Formula & Space group & Theory & Result \\
\hline
intermetallic Mg$_2$CoNi$_3$ & #194 & DFT (r2SCAN) & crystallographic density D$_x$ 6.07 g/cm^3; energy above the lowest-energy combination of other phases 11 meV atom⁻¹; atomisation energy per atom 3.80 eV/atom; DOS(E$_F$) 0.69 per eV per atom \\
Ta2Re2Co3 & P6/mmm & DFT (r2SCAN) & crystallographic density D$_x$ 15.70 g/cm^3; atomisation energy per atom 6.54 eV/atom; DOS(E$_F$) 0.79 per eV per atom \\
sodium zinc cobalt oxide (Na$_2$ZnCoO$_4$) & #7 & DFT (r2SCAN) & crystallographic density D$_x$ 3.63 g/cm^3; energy above the lowest-energy combination of other phases 31 meV atom⁻¹; atomisation energy per atom 3.95 eV/atom \\
sodium nickel oxide (Na$_2$Ni$_3$O$_6$) & #12 & r2SCAN+U & crystallographic density D$_x$ 4.63 g/cm^3; energy above the lowest-energy combination of other phases -3 meV atom⁻¹ \\
MgTeO3 & R-3 & DFT-PBE & crystallographic density D$_x$ 3.76 g/cm^3; energy above the lowest-energy combination of other phases 12 meV atom⁻¹; atomisation energy per atom 4.38 eV/atom \\
lithium iron indium oxide (Li$_2$FeInO$_4$) & #119 & r2SCAN+U & crystallographic density D$_x$ 5.16 g/cm^3; energy above the lowest-energy combination of other phases 29 meV atom⁻¹ \\
lithium barium oxide (Li$_2$BaO$_2$) & #164 & DFT (r2SCAN) & crystallographic density D$_x$ 4.41 g/cm^3; atomisation energy per atom 4.34 eV/atom \\
barium copper telluride (BaCu$_2$Te$_2$) & #62 & r2SCAN+rVV10 & crystallographic density D$_x$ 6.81 g/cm^3; energy above the lowest-energy combination of other phases 16 meV atom⁻¹; atomisation energy per atom 3.97 eV/atom \\
beta-O$_5$PV & - & r2SCAN+U & crystallographic density D$_x$ 3.23 g/cm^3; energy above the lowest-energy combination of other phases -64 meV atom⁻¹ \\
AuPS$_4$ & #15 & DFT (r2SCAN) & crystallographic density D$_x$ 3.46 g/cm^3; energy above the lowest-energy combination of other phases -45 meV atom⁻¹; atomisation energy per atom 3.32 eV/atom \\
strontium iron hydride (Sr$_2$FeH$_6$) & #225 & DFT (r2SCAN) & crystallographic density D$_x$ 3.88 g/cm^3; energy above the lowest-energy combination of other phases -140 meV atom⁻¹; atomisation energy per atom 3.05 eV/atom \\
Cs$_2$Ge$_2$O$_{13}$U$_3$ & #166 & r2SCAN+U & crystallographic density D$_x$ 6.12 g/cm^3 \\